First-principles data

crystal	case	functional	remark	correlation energy U [eV]
single O2 molecule in an interstitial position in amorphous InGaZnO4 cooled from the melt at 270 K/ps	averaged over sites lining the voids	r²SCAN	a learned potential made the glass; not checked against measurements, and a related check on crystals missed	0.36